First-principles data

1. AuNb2 (100) (space group P4/nmm), slab thickness = 6.7 Å: MACE-MPA-0 (machine-learned potential) surface energy 1.9 J/m²
2. Bi3GaO6 (space group P21/c), (001) surface, 12.2 Å film: DFT (PBEsol) (remark: doubtful: the cells may differ in a second way, such as a distortion that only some of them made, so their differences needn't come from the stated change) surface energy 0.7 J/m²